HSE06 (partly with r2SCAN force constants) + T-matrix and Boltzmann transport predicts that Ce on C's site in C [Fd-3m] (charge +2, no free-carrier scattering) (remark: the same calculation in r2SCAN missed its lab check on dopants that give free carriers; from a small supercell, whose images affect the defect strongly) has a κ_lat(300 K) at a defect concentration of 1×10¹⁷ cm⁻³ of 2570 W/(m·K), a k_L (300 K, defect conc. 1e18 cm⁻³) of 2300 W/(m·K), a κ_L at 300 K with 1 × 10¹⁹ defects/cm³ of 1380 W/(m·K) and a κ_latt(300 K) at a defect concentration of 1×10²⁰ cm⁻³ of 400 W/(m·K).
PBEsol (partly with r2SCAN force constants) + T-matrix and Boltzmann transport gives C_Al in zinc-blende aluminum arsenide [F-43m, #216] (defect charge -1, carrier-phonon scattering not included) (remark: the same calculation in r2SCAN missed its lab check on dopants that give free carriers; the defect's scattering is probably a little low; from a small supercell, whose images affect the defect strongly) a defect concentration n_d that lowers κ_L by 10% at 300 K of 1e+19 per cm³ and a defect concentration n_d that lowers κ_L by 50% at 300 K of 1.2e+20 per cm³.
GGA-PBEsol gives V_Si in NiSi (nickel monosilicide) [Pnma, #62] (remark: the same calculation in r2SCAN missed its lab check on diffusion in compounds) an E_m (∥ a) of 1.59 eV, a Q_a (E_f + E_m), stoichiometric crystal at 300 °C of 3.16 eV, a migration energy E_m (∥ b) of 0.96 eV, an activation energy Q for diffusion ∥ b, defect formation energy plus migration barrier, stoichiometric compound at 300 °C of 2.54 eV, a migration barrier along c of 1.59 eV and a c-axis diffusion activation energy Q, E_f + E_m, stoichiometric composition at 300 °C of 3.16 eV.
HSE predicts that the V_O–Al_Hf complex in HfZrO4 (HZO) [Pc, #7] (chemically ordered alloy, most stable configuration at every charge state) (remark: the supercell may bias an open shell's anisotropy; not checked against measurements) has a thermodynamic transition level ε(0/-1) relative to the valence band maximum at a hydrostatic volumetric strain of -1.5% of 4.342 eV, a thermodynamic transition level ε(0/-1) relative to the valence band maximum at a hydrostatic volumetric strain of +1.5% of 4.303 eV, a (0/-1) charge transition level above the VBM at -2% biaxial strain in the (001) plane of 4.312 eV, a (0/-1) charge transition level above the VBM at +2% biaxial strain in the (001) plane of 4.313 eV, an ε(0/-1) − E_VBM under [100] uniaxial stress at -1% strain of 4.301 eV and an ε(0/-1) − E_VBM under [100] uniaxial stress at +1% strain of 4.340 eV.